Calculations on In on Si's site next to interstitial H in diamond cubic Si in Fd-3m (charge 0, atom: Si with 3 Si at 2.33 Å and 1 In at 2.51 Å, 2.5 Å from the defect) with HSE06 ΔSCF on r2SCAN geometries (remark: such values missed their lab check; one k-point can split like atoms by about 0.3 eV; the frozen core may make Si's shifts 10 to 20% too large) yield a Si 2p BE shift vs. pristine crystal of -0.47 eV.

Calculations on tricarbonyl(trimethylenemethane)ruthenium adsorbed on a full inhibitor layer of pyridine (bound by pyridine → C5H4N* + ½ H2; 4.5 per nm²) on bare TiN(100) surface (1.78 nm² cell, gas at 10 Pa) with transition-state theory on rev-vdW-DF2//r2SCAN+rVV10 (remark: not checked against measurements; its electronic state is in doubt; with estimated vibrations) yield a log10(equilibrium coverage) of the molecularly adsorbed species at 250 °C, as a fraction of sites and with reactions neglected of -11.3.

Calculations on the step from cyclo[C(CH2CH2)CH(O)CHCHCHCH]* and O* (initial state) to cyclo[C(CH2CH)CH(O)CHCHCHCH]* and OH* (final state) on the Ru(10-11) facet with RPBE//rev-vdW-DF2 (remark: not checked against measurements) yield a reaction energy with each species adsorbed separately of 0.32 eV.

With r2SCAN+rVV10 on rev-vdW-DF2 geometries, we obtain for an ordered monolayer of the phosphonic acid C12H27O3P (R-PO(OH)2 → RPO3* + H2, R = dodecyl) on clean cobalt (0001) surface (3.17 molecules per nm², 1 per cell) (remark: this kind of calculation missed its lab check; such changes were mostly too negative) a work function shift relative to the uncoated surface of -1.09 eV.

With r2SCAN+rVV10, we obtain for MoCl5 adsorbed on a full inhibitor layer of benzaldehyde (bound by benzaldehyde → C7H5O* + ½ H2; 2.0 per nm²) on pristine W(110) (1.48 nm² cell) (remark: not checked against measurements) an adsorption energy of the intact molecule, negative when bound of -2.39 eV.

Calculations on interstitial Mo in wurtzite AlN in P63mc (neutral, 1e20 defects/cm³) with HSE06 (partly with r2SCAN force constants) + T-matrix and Boltzmann transport (remark: the same calculation in r2SCAN missed its lab check; from a small supercell, whose images affect the defect strongly) yield a mean defect-induced phonon scattering rate at 2 THz of 1.9 ns⁻¹, a mean defect-induced phonon scattering rate at 3 THz of 11 ns⁻¹, a mean defect-induced phonon scattering rate at 4 THz of 41 ns⁻¹, a mean defect-induced phonon scattering rate at 6 THz of 160 ns⁻¹, a mean defect-induced phonon scattering rate at 8 THz of 170 ns⁻¹ and a mean defect-induced phonon scattering rate at 12 THz of 220 ns⁻¹.

Calculations on the band of the antisymmetric Si-O stretch of OH bonded to Si (mixed with the bend of OH bonded to Si; motion of the slab's own bonds; one mode per cell) at the reacting site after the step O-H* + SiMe3Cl → O-SiMe3* + HCl on SiO2 (amorphous, surface OH: 4.1 nm⁻²) (1.5 nm² cell) with DFT (PBEsol) (remark: not checked against measurements; one small patch, and a learned potential made the glass; the product may have lower forms) yield an IR intensity per cell with the field normal to the surface of 6.6 km/mol.

Calculations on gaseous Zr(NCO)(OMe)3⁺ (doublet, cation of: (isocyanato)trimethoxozirconium) with ωB97X-D3(BJ) yield an interatomic distance d(Zr-N) of 2.022 Å, a shortest center-to-ligand Zr-O distance of 1.874 Å, a maximum centre-to-ligand Zr–O distance of 2.222 Å, a narrowest N–Zr–O angle of 102 °, a largest nitrogen–zirconium–oxygen bond angle of 114 ° and a minimum O-Zr-O angle of 105 °.

Calculations on an O atom (bonded to 1 In, 2 Ga and 1 Zn; 2.62 Å from the defect) at an O vacancy holding two H (charge 0; as two H on metals; the missing O was bonded to 1 In, 2 Ga and 1 Zn; nearest metals Ga at 1.8 Å, Ga at 2.1 Å, In at 2.1 Å, Zn at 2.6 Å and Zn at 3.6 Å) in amorphous 1:2:1 indium-gallium-zinc oxide with r2SCAN meta-GGA (remark: such values missed their lab check; a learned potential made the glass) yield a NQCC C_Q for ¹⁷O of 1.98 MHz and a quadrupolar asymmetry parameter η_Q of 0.82.

With r2SCAN with HSE06 band edges + a polaron self-interaction correction, we obtain for the Ba_Mg defect in Al2MgO4 spinel in Fd-3m (in the growth that favours it most, with chemical potentials relative to the elements of -5.34 eV for Ba and -4.85 eV for Mg) (remark: not converged with the cell's size; not checked against measurements) a formation energy at the VBM for charge state +1 of 3.04 eV.

With r2SCAN meta-GGA, we obtain for an O atom (bonded to 1 In and 3 Zn; 3.22 Å from the defect) at an O vacancy holding two H (charge +2; as one H on metal and a hydroxyl; the missing O was bonded to 4 In; nearest metals In at 1.9 Å, In at 2.2 Å, In at 2.3 Å, In at 2.3 Å and Zn at 3.5 Å) in amorphous In-Zn oxide (In:Zn = 1:1) (remark: not checked against measurements; a learned potential made the glass; without the cell's charged background, about 0.2 eV higher per unit of positive charge; with the core hole its sign may differ) an initial-state O 1s core-level binding energy shift relative to the O average in the defect-free film of 0.06 eV and a defect-induced initial-state shift in the O 1s binding energy of the same atom of 0.09 eV.

With r2SCAN+rVV10, we obtain for the etch step *HfBr3 + HBr(g) → *HfBr3-Br + H (on 1 O) (HBr splitting its H-Br bond; once the site has reacted with 3 HBr) on pristine amorphous HfO2 surface (1.19 nm² cell) (remark: not checked against measurements; a higher saddle may lie on the way; a lower path may exist; a surface atom is also pulled from its site; one patch of a glass that a learned potential made; the saddle covers only a later part of the step; the saddle may be that of another motion) a barrier height measured from the initial state of the reaction path of 0.00 eV, an energy of the TS referenced to the separated reactants of -0.67 eV and an overall barrier (largest rise from any state to a later one) of 0.00 eV.

With RPBE + defect scattering theory, we obtain for the F_i defect in NbAl3 in I4/mmm (D022 structure) (remark: not checked against measurements; only the initial slope, as a whole at.% may add far less; may not be converged with the cell's size) a Δρ_0,avg/c in the dilute limit of 31.8 μΩ cm per at.%.

Calculations on the aqueous [Ce(OH)3(H2O)3] complex (distorted octahedral, doublet) with B3LYP-D4/C-PCM with no outer waters yield a d_min(Ce–OH) of 2.248 Å, a length of the longest cerium–hydroxide bond of 2.297 Å, a shortest cerium–water bond length of 2.680 Å and a longest Ce–O(aqua) distance of 2.700 Å.

With r2SCAN meta-GGA, we obtain for 3C-SiC:P (F-43m, [P] = 1.8×10²¹ cm⁻³, 3.7% of C sites) (periodic array of neutral dopants, at the undoped r2SCAN lattice, site symmetry -43m) (remark: not checked against measurements) a mean nearest-neighbour distance of phosphorus of 2.127 Å, a shift of P away from its nominal lattice site of 0.00 Å and a mean undoped-host bond length at the substitution site of 1.887 Å.

With r2SCAN with semicore states, we obtain for a Zn atom (bonded to 4 O at 1.94 to 2.05 Å) in low-density amorphous InGaZnO4 (5.24 g/cm³) (defect-free, quenched sample 3) (remark: such values missed their lab check; a learned potential made the glass) a ⁶⁷Zn C_Q of 31.1 MHz.